{"compound": "Mo0.25W0.75Te2 on SnS", "method": "r2SCAN+rVV10 with HSE06 band edges", "electron barrier from the lower sheet into the upper [eV]": -0.648}
{"compound": "Al-terminated AlB2(0001) (aluminium diboride structure) with a Tl(0001) overlayer", "method": "r2SCAN+rVV10", "work of separation [J/m²]": 1.08, "work of adhesion (at most twice the metal's surface energy) [J/m²]": 0.94, "contact angle [degrees]": 0, "spacing [Å]": 2.70}
{"compound": "tetragonal Ga2AsP(112) [zincblende (110)] on a cubic SiGe(110) substrate, coincidence cell 2", "method": "HSE06 hybrid DFT", "remark": "not checked against measurements", "valence offset (film less substrate) [eV]": -0.52, "conduction offset (film less substrate) [eV]": 0.22}
{"compound": "trigonal MgO2H2(0001) covered by hexagonal Ti(10-11)", "method": "r2SCAN+rVV10", "remark": "this method failed a lab check: work of separation", "work of separation [J/m²]": 0.69}
{"compound": "monolayer Mo0.5W0.5Se2 stacked on monolayer WTeS", "method": "r2SCAN+rVV10", "binding energy [meV/Å²]": 17.59, "spacing [Å]": 3.433, "interface dipole [eV]": -0.041}
{"compound": "SrSnO3–CaZrO3 heterointerface, coherently strained to (001)-oriented PrScO3", "method": "a dielectric-dependent hybrid with spin–orbit coupling", "remark": "this method failed a lab check: barrier for electrons", "electron barrier from the first layer into the second [eV]": 1.988}
{"compound": "Pb3Zn/amorphous HfO2", "method": "r2SCAN meta-GGA", "remark": "a learned potential made the glass; this method failed a lab check: effective work function on HfO₂", "effective work function [eV]": 4.015}
{"compound": "hexagonal Al5C3N(0001) on a rhombohedral RbTmS2(0001) substrate", "method": "r2SCAN+rVV10 with HSE06 band edges", "remark": "4f levels left out", "valence offset (film less substrate) [eV]": -2.25, "conduction offset (film less substrate) [eV]": -3.13}
{"compound": "P31c Si3N4(10-10) on Fm-3m Al(110), which rearranged", "method": "r2SCAN+rVV10", "remark": "this method missed its lab check", "static permittivity of the film's bulk crystal along the normal": 7.84, "electronic permittivity of the film's bulk crystal along the normal": 4.07}
{"compound": "single-layer TiS3 supported on TiN(110)", "method": "r2SCAN+rVV10 with HSE06 band edges", "remark": "the sheet didn't stay whole; this method failed a lab check: a barrier's change between two contacts, against spectra", "electron barrier [eV]": 0.20, "hole barrier [eV]": 0.915}
{"compound": "Nb3Ir on AlP(001)", "method": "r2SCAN meta-GGA", "interface energy [J/m²]": 1.05}
{"compound": "film of 3C-Ag(110) on orthorhombic perovskite NdScO3(001)", "method": "r2SCAN+rVV10 with HSE06 band edges", "remark": "this method failed a lab check: a barrier's change between two metals on one substrate; 4f levels left out", "electron barrier [eV]": 3.42, "hole barrier [eV]": 2.70}